We ran r2SCAN meta-GGA on clean, flat fcc Rh(110) surface (123 Å² surface supercell) (remark: not checked against measurements) and found that its k∥-conserving fraction of electron reflection is 1 and its fraction of electron reflection that is interband is 0.25.

We ran r2SCAN meta-GGA on D022 Al3Ti(112) with 16.4 O atoms per nm², deposited at random and annealed (averaged over 2 configurations, surface cell area 110 Å²) (remark: not checked against measurements) and found that its k∥-conserving fraction of electron reflection is 0.59 and its fraction of electron reflection that is interband is 0.33.

We ran r2SCAN meta-GGA on hcp Ru(11-20) with a flat, clean surface (80 Å² surface supercell) (remark: not checked against measurements) and found that its k∥-conserving fraction of electron reflection is 1 and its fraction of electron reflection that is interband is 0.43.

We ran r2SCAN meta-GGA on F-covered bcc Mo(211) (8.2 F/nm², random deposition followed by annealing) (averaged over 2 configurations, surface cell area 146 Å²) (remark: not checked against measurements) and found that its k∥-conserving fraction of electron reflection is 0.73 and its fraction of electron reflection that is interband is 0.29.

We ran r2SCAN meta-GGA on bcc W(110) with one adsorbed Ti atom per cell (114 Å² surface cell) (remark: not checked against measurements; a lower electronic state was found but not used) and found that its k∥-conserving fraction of electron reflection is 0.60 and its fraction of electron reflection that is interband is 0.25.

We ran r2SCAN meta-GGA on Si-terminated fluorite NiSi2(111) with one adsorbed Si atom per cell (cleaved so that the top layer lies 0.78 Å above the next layer, (Ni), surface cell of 151 Å²) (remark: not checked against measurements) and found that its k∥-conserving fraction of electron reflection is 0.67 and its fraction of electron reflection that is interband is 0.34.

We ran r2SCAN meta-GGA on thin melt-quenched Ta film on fcc Rh(100) (surface cell of 116 Å², layer of 26 atoms/nm², ensemble average over 2 samples) (remark: not checked against measurements; a learned potential made the layer; so thin a layer can crystallize, which makes the result depend on the cell) and found that its k∥-conserving fraction of electron reflection is 0.45 and its fraction of electron reflection that is interband is 0.43.

When fcc Ir(110) under a thin melt-quenched Al2O3 layer (layer of 52 atoms per nm², mean of 2 samples, 125 Å² surface cell) is calculated with r2SCAN meta-GGA (remark: not checked against measurements; a learned potential made the layer), the k∥-conserving fraction of electron reflection is 0.59 and the fraction of electron reflection that is interband is 0.36.